Simulation summary

Task: estimate the r²SCAN+rVV10 with HSE06 band edges result for Al<sub>4</sub>C<sub>3</sub>(0001) covered by rhombohedral CuAlO<sub>2</sub>(01-12).
Answer: VBO (CuAlO<sub>2</sub> relative to Al<sub>4</sub>C<sub>3</sub>) -1.55 eV and CBO (CuAlO<sub>2</sub> relative to Al<sub>4</sub>C<sub>3</sub>) -0.19 eV

Q: What does r²SCAN+rVV10 give for an InSe/PdSe<sub>2</sub> heterobilayer?
A: The E<sub>bind</sub> is 12.97 meV Å⁻², the vertical distance between the layers is 3.312 Å and the interfacial dipole step ΔV is -0.041 eV.

Q: What does r²SCAN+rVV10 give for Bi<sub>3</sub>Se<sub>4</sub>(0001)/Ba<sub>3</sub>MgNb<sub>2</sub>O<sub>9</sub>(0001)?
A: The shortest distance across the interface is 2.68 Å and the interface dipole barrier is 0.67 eV.

Q: What does r2SCAN give for Ir<sub>3</sub>Cd/a-Al<sub>2</sub>O<sub>3</sub> (remark: a learned potential made the glass; this method failed a lab check: effective work function on HfO₂)?
A: The effective work function is 4.356 eV.

Q: What does r2SCAN give for the Ge/Si<sub>0.25</sub>Ge<sub>0.75</sub>(001) heterojunction with an interfacial Ge or Si atom replaced by B (areal density 1.59 × 10¹⁴ cm⁻²) (remark: the alloy is an ordered stand-in)?
A: The site energy when replacing germanium in the interior of Si<sub>0.25</sub>Ge<sub>0.75</sub>, with the main interface site taken as zero is 0.08 eV, the site energy when replacing silicon in the interior of Si<sub>0.25</sub>Ge<sub>0.75</sub>, with the main interface site taken as zero is 0.08 eV, the substitutional impurity energy on the germanium site in the sixth atomic plane of Si<sub>0.25</sub>Ge<sub>0.75</sub>, referenced to the principal interface site is 0.09 eV, the energy relative to the main interface site (Si site, third atomic layer of Si<sub>0.25</sub>Ge<sub>0.75</sub>) is 0.03 eV, the energy for Si-site substitution in the second Si<sub>0.25</sub>Ge<sub>0.75</sub> atomic layer with respect to the main interfacial site is 0.02 eV and the impurity energy on the Ge sublattice in the first atomic plane of Si<sub>0.25</sub>Ge<sub>0.75</sub>, referenced to the principal interfacial site is 0.02 eV.

Q: What does HSE06 give for As substituting for Si at the CoSi(001)/Si(001) interface (areal density 1.35 × 10¹⁴ cm⁻²) (remark: a nearly equal site gives another shift; an idealized interface; the same calculation in r2SCAN failed its lab check)?
A: The electron Schottky barrier height is 0.47 eV and the hole barrier height is 0.68 eV.

Task: estimate the r²SCAN+rVV10 result for SrF<sub>2</sub>(111)/WC(10-10) (remark: this method missed its lab check).
Answer: out-of-plane electronic dielectric constant of the film 2.18

Task: estimate the r2SCAN result for Si(001) covered by ZrSi, with As segregation.
Answer: areal energy density of the interface 1.48 J/m^2

Q: What does r²SCAN+rVV10 give for ZrSi<sub>2</sub>(001)/Si<sub>3</sub>Ge(112) [diamond structure (110)] (remark: this method failed a lab check: work of separation)?
A: The ideal work of separation is 1.95 J/m^2.

Q: What does r²SCAN with hybrid band edges give for a film of a-GaLaO<sub>3</sub> on 4H-SiC (remark: a learned potential made the glass; this method failed a lab check: barrier for electrons)?
A: The conduction-band offset ΔE<sub>c</sub> (GaLaO<sub>3</sub> minus 4H-SiC) is 0.095 eV.

Q: What does r²SCAN+rVV10 give for ScPd<sub>3</sub>(111)/Hf(0001)?
A: The ideal work of separation is 4.35 J/m^2, the shortest distance across the interface is 2.75 Å and the contact potential difference (CPD) is -0.08 eV.

Q: What does r²SCAN+rVV10 give for BaS(100)/BiOF(001)?
A: The ideal work of separation is 0.51 J/m^2, the shortest distance across the interface is 2.61 Å and the interface dipole barrier is -0.17 eV.

Q: What does r²SCAN with HSE06 band edges give for AlGaN<sub>2</sub>(10-10) covered by Ni<sub>2</sub>Ga<sub>3</sub> (remark: this method failed its lab check)?
A: The Schottky barrier height for electrons is 2.03 eV and the Schottky barrier height for holes is 2.16 eV.

Task: estimate the r2SCAN result for crystalline NbTa on amorphous Al2O3 (remark: a learned potential made the glass; this method failed its lab check).
Answer: effective work function 3.951 eV

Task: estimate the r²SCAN+rVV10 result for R-3m KTbS2(0001) on I41/a BaWO4(101).
Answer: ideal work of separation 0.82 J/m^2, shortest distance across the interface 2.53 Å and interface dipole barrier -1.74 eV

Task: estimate the HSE06 + spin-orbit coupling result for an Al<sub>0.9375</sub>Ga<sub>0.0625</sub>As<sub>0.9375</sub>P<sub>0.0625</sub>/GaAs heterostructure, pseudomorphic on GaAs(001).
Answer: CBO (GaAs relative to Al<sub>0.9375</sub>Ga<sub>0.0625</sub>As<sub>0.9375</sub>P<sub>0.0625</sub>) -0.103 eV, VBO (Al<sub>0.9375</sub>Ga<sub>0.0625</sub>As<sub>0.9375</sub>P<sub>0.0625</sub> relative to GaAs) -0.575 eV, theoretical band gap E<sub>g</sub> of Al<sub>0.9375</sub>Ga<sub>0.0625</sub>As<sub>0.9375</sub>P<sub>0.0625</sub> 1.983 eV and theoretical band gap E<sub>g</sub> of GaAs 1.304 eV